{"compound": "a-Ga2O3", "system": "O atom (bonded to 3 Ga; 3.81 Å from the defect) at an O vacancy (charge +2; the missing O was bonded to 4 Ga; nearest metals Ga at 2.1 Å, Ga at 2.1 Å, Ga at 2.3 Å, Ga at 2.4 Å and Ga at 3.1 Å)", "method": "DFT (r2SCAN)", "remark": "such values missed their lab check; a learned potential made the glass", "quadrupole coupling C_Q of ¹⁷O [MHz]": 4.90, "field-gradient asymmetry η": 0.53}
{"compound": "amorphous 1:1:2 indium-gallium-zinc oxide", "system": "O atom (bonded to 1 In, 1 Ga and 2 Zn; 3.05 Å from the defect) at an O vacancy holding one H (charge -1; as H on metal; the missing O was bonded to 1 In, 1 Ga and 2 Zn; nearest metals In at 2.0 Å, Zn at 2.0 Å, Zn at 2.1 Å, Ga at 2.2 Å and Zn at 3.4 Å)", "method": "HSE06 on r²SCAN geometries", "remark": "such values missed their lab check; a learned potential made the glass; metals trap two of the electrons, and in HSE06 such forms are almost never as stable as charge +1", "quadrupole coupling C_Q of ¹⁷O [MHz]": -1.43}
{"compound": "a-In2O3", "system": "O atom (bonded to 3 In; 3.15 Å from the defect) at an O vacancy with one H 2.5 Å away (charge -1; as H on metal; the missing O was bonded to 3 In; the metals nearest to the vacant site are In at 1.7 Å, In at 2.0 Å, In at 2.5 Å, In at 3.3 Å and In at 4.0 Å)", "method": "DFT (r2SCAN)", "remark": "such values missed their lab check; a learned potential made the glass; it may ionize in a larger cell; metals trap two of the electrons, and in HSE06 such forms are almost never as stable as charge +1", "quadrupole coupling C_Q of ¹⁷O [MHz]": 4.48, "field-gradient asymmetry η": 0.15}
{"compound": "amorphous gallium zinc oxide with an atomic Ga:Zn ratio of 1:2", "system": "O atom (bonded to 2 Ga and 1 Zn; 3.87 Å from the defect) at an O vacancy (charge +2; the missing O was bonded to 1 Ga and 2 Zn; nearest metals Zn at 1.8 Å, Ga at 1.9 Å, Zn at 2.2 Å, Ga at 3.1 Å and Zn at 3.4 Å)", "method": "LAK on r²SCAN geometries", "remark": "such values missed their lab check; a learned potential made the glass; includes a lasting rearrangement of the glass", "quadrupole coupling C_Q of ¹⁷O [MHz]": 4.02}
{"compound": "amorphous In-Ga-Zn oxide (In:Ga:Zn = 1:1:4)", "system": "O atom (bonded to 4 Zn at 1.93 to 1.97 Å), defect-free, quenched sample 6", "method": "DFT (r2SCAN)", "remark": "such values missed their lab check; a learned potential made the glass", "quadrupole coupling C_Q of ¹⁷O [MHz]": -2.51, "field-gradient asymmetry η": 0.88}
{"compound": "amorphous 2:3:1 indium-gallium-zinc oxide", "system": "O atom (bonded to 3 Ga; 3.82 Å from the defect) at an O vacancy (charge +2; the missing O was bonded to 1 In, 1 Ga and 1 Zn; nearest metals Zn at 2.3 Å, In at 2.4 Å, Ga at 2.6 Å, In at 3.0 Å and In at 3.2 Å)", "method": "DFT (r2SCAN)", "remark": "such values missed their lab check; a learned potential made the glass; includes a lasting rearrangement of the glass", "quadrupole coupling C_Q of ¹⁷O [MHz]": 4.97, "field-gradient asymmetry η": 0.60}
{"compound": "amorphous gallium zinc oxide with an atomic Ga:Zn ratio of 1:5", "system": "O atom (bonded to 4 Zn at 1.96 to 2.01 Å), sample 5, generated by quenching, no defect introduced", "method": "DFT (r2SCAN)", "remark": "such values missed their lab check; a learned potential made the glass", "quadrupole coupling C_Q of ¹⁷O [MHz]": 1.01, "field-gradient asymmetry η": 0.88}
{"compound": "amorphous Ga-Zn oxide (Ga:Zn = 2:1)", "system": "O atom (bonded to 2 Ga and 1 Zn at 1.82 to 1.98 Å), defect-free, quenched sample 6", "method": "DFT (r2SCAN)", "remark": "such values missed their lab check; a learned potential made the glass", "quadrupole coupling C_Q of ¹⁷O [MHz]": 5.71, "field-gradient asymmetry η": 0.60}
{"compound": "amorphous indium zinc oxide with an atomic In:Zn ratio of 2:1", "system": "O atom (bonded to 1 In and 2 Zn at 1.91 to 2.30 Å), sample 5, generated by quenching, no defect introduced", "method": "HSE06 on r²SCAN geometries", "remark": "such values missed their lab check; a learned potential made the glass", "quadrupole coupling C_Q of ¹⁷O [MHz]": 4.65}
{"compound": "amorphous indium gallium oxide with an atomic In:Ga ratio of 1:2", "system": "O atom (bonded to 3 Ga; 3.00 Å from the defect) at interstitial H (charge -1; as H on metal; nearest metals Ga at 1.5 Å, Ga at 1.9 Å, Ga at 2.8 Å, In at 3.0 Å and Ga at 3.1 Å)", "method": "HSE06 on r²SCAN geometries", "remark": "such values missed their lab check; a learned potential made the glass; usually not the lowest form at this charge", "quadrupole coupling C_Q of ¹⁷O [MHz]": 4.14}
{"compound": "amorphous In-Ga-Zn oxide (In:Ga:Zn = 3:2:1)", "system": "O atom (bonded to 2 In, 1 Ga and 1 Zn; 3.15 Å from the defect) at interstitial H (charge -1; as H on metal; nearest metals In at 1.8 Å, In at 1.9 Å, Zn at 3.0 Å, In at 3.2 Å and Ga at 3.2 Å)", "method": "LAK on r²SCAN geometries", "remark": "such values missed their lab check; a learned potential made the glass; usually not the lowest form at this charge; includes a lasting rearrangement of the glass", "quadrupole coupling C_Q of ¹⁷O [MHz]": -2.10}
{"compound": "amorphous gallium zinc oxide with an atomic Ga:Zn ratio of 5:1", "system": "O atom (neighbours Ga at 1.82 Å (which has 4 O), Ga at 1.95 Å (5 O), Ga at 1.96 Å (4 O); 3.38 Å from the defect) at an O vacancy holding one H (charge -1; as H on metal; the missing O was bonded to 2 Ga and 1 Zn; nearest metals Ga at 1.6 Å, Ga at 1.6 Å, Zn at 2.3 Å, Ga at 2.9 Å and Ga at 3.1 Å)", "method": "LAK on r²SCAN geometries", "remark": "such values missed their lab check; a learned potential made the glass; metals trap two of the electrons", "quadrupole coupling C_Q of ¹⁷O [MHz]": 5.30, "field-gradient asymmetry η": 0.30}